DFT results

We ran MACE-MPA-0 (machine-learned potential) on AsGa4NP2 (P3m1, No. 156) and found that its E_f is -0.24 eV/atom.
When C6Br6 (P21/c) is calculated with N12, the electron effective mass m* is 0.66 m_e.
We ran LDA on AlFeSn (I4mm, No. 107) ((001) in-plane biaxial strain of +2.25%) and found that its μ_orb of the most magnetic element is 0.054 Bohr magnetons, its energy relative to the unstrained structure is 6.287 meV atom⁻¹ and its avg. in-plane stress (+ = tension) is 3.248 GPa.
We ran HSE06 on Cu2O3S (P21/c, No. 14) ((010) in-plane biaxial strain of -1.6%) and found that its computed minimum direct band gap is 3.313 eV and its median optical excitation energy is 8.345 eV.
We ran HSE06 on AgCd2Y3 (P-3m1, No. 164) (remark: doubtful: it includes the strain energy of another functional's geometry) and found that its E_f is -0.38 eV/atom.
When Pt3Ta (Pm-3m, No. 221) is calculated with HSE06, the E_f is -0.66 eV/atom.
We ran WC on AgPS (Pnma, No. 62) and found that its mean atomic volume is 20.2 Å3/atom.
When Hf2O8TiV (C222, No. 21) ((100) in-plane biaxial strain of -1%) is calculated with CHGNet 0.3.0 (machine-learned potential), the mean atomic volume is 12.8 Å3/atom.